Calculated properties

crystal, symmetry, theory, result
Ba3P3O10Br, "P212121, no. 19", r2SCAN, hole mass (along c) 9.8 m_e; hole mass (along a) 28 m_e; hole mass (along b) 47 m_e
Ag2BaSiF8, "P2/m, no. 10", r2SCAN, hole mass (along b) 4.5 m_e; hole mass (at 18° from c) 31 m_e; hole mass (at 18° from the normal to the bc plane) 47 m_e